Simulation summary

Calculations on Al9BaIr in P6_3/mmc with r²SCAN yield a perceptual lightness L* of 83, a CIELAB a* of 0.00, a color parameter b* of 0.00 and a C* of 1.

Calculations on PtAuInTe3 in Cmcm with r2SCAN+rVV10 yield a perceptual lightness L* of 81, a CIELAB a* of 4, a color parameter b* of -1 and a C* of 4.